Computed values

| Formula | Case | Theory | Mean Cu-F bond length between added atoms and the substrate [Å] |
|---|---|---|---|
| fcc Cu(110) with 8.3 F atoms per nm², deposited at random and annealed | mean of 2 samples, 108 Å² surface cell | r2SCAN | 1.92 |